{"formula": "monoclinic InAl5N4P2", "sg": "Cm, No. 8", "case": "neutral oxygen interstitial defect (O_i), supercell of 36 atoms", "xc": "HSE12", "N(E) within ~0.4 eV of EF [states/eV per atom]": 0.060}
{"formula": "L21 Ni2CuSb(110) surface", "case": "10.4 Å slab", "xc": "r2SCAN", "average nearest-neighbor distance ⟨dNN⟩ [Å]": 2.487, "geometric slab thickness excluding atomic radii [Å]": 8.931, "shortest nearest-neighbor distance [Å]": 2.437}
{"formula": "tetragonal Pt3Zn2", "sg": "P4/mmm, No. 123", "xc": "PBEsol", "enthalpy of formation [eV per atom]": -0.45}
{"formula": "tetragonal LaCo2B2", "sg": "I4/mmm, No. 139", "case": "neutral cobalt monovacancy (V_Co), supercell of 25 atoms", "xc": "LDA", "N(E) within ~0.4 eV of EF [states/eV per atom]": 0.525}
{"formula": "orthorhombic Ga2Al2PAs3", "sg": "Amm2, No. 38", "case": "neutral arsenic monovacancy (V_As) (site 1 of 2), supercell of 32 atoms", "xc": "LDA", "remark": "doubtful", "total magnetic moment per cell [Bohr magnetons]": 0.317, "largest atomic spin magnetic moment [Bohr magnetons]": 0.032}
{"formula": "hexagonal MnCu4In", "sg": "P6_3mc, No. 186", "xc": "optPBE-vdW", "remark": "doubtful: it includes the strain energy of another functional's geometry", "enthalpy of formation [eV per atom]": 0.10}
{"formula": "trigonal Cr3Fe3GeAs2", "sg": "P31m, No. 157", "case": "manganese dopant on an iron site (Mn_Fe), 1 of 9 replaced", "xc": "r2SCAN", "remark": "doubtful: it includes the strain energy of another functional's geometry", "substitution energy E_sub [eV]": -0.05}
{"formula": "tetragonal RhCo2Ni2Al5(101) surface", "sg": "P4/mmm, No. 123", "case": "8.4 Å slab", "xc": "PBEsol", "N(E) within ~0.2 eV of EF [states/eV per atom]": 0.619, "spin polarization around the Fermi energy [%]": -14.76, "largest atomic spin magnetic moment [Bohr magnetons]": 1.212}
{"formula": "rhombohedral BiGaSnTe", "sg": "R3m, No. 160", "case": "phosphorus dopant on a tin site (P_Sn), 1 of 7 replaced", "xc": "r²SCAN+D3(BJ)", "N(E) within ~0.4 eV of EF [states/eV per atom]": 0.157}
{"formula": "rhombohedral CuRhF6", "sg": "R-3, No. 148", "case": "neutral antisite rhodium on the copper sublattice (Rh_Cu), supercell of 32 atoms", "xc": "AM05", "total magnetic moment per cell [Bohr magnetons]": 6, "largest atomic spin magnetic moment [Bohr magnetons]": 0.678}
{"formula": "monoclinic Sc4CoSb", "sg": "C2/c, No. 15", "case": "neutral antisite scandium on the antimony sublattice (Sc_Sb), supercell of 24 atoms", "xc": "r2SCAN", "mean outward NN displacement Δr around the defect [Å]": 0.030, "largest displacement magnitude among host-lattice atoms [Å]": 0.370}
{"formula": "tetragonal CaPdNiP2(100) surface", "sg": "I-4m2, No. 119", "case": "6.0 Å slab", "xc": "PBEsol", "work function Φ [eV]": 4.00}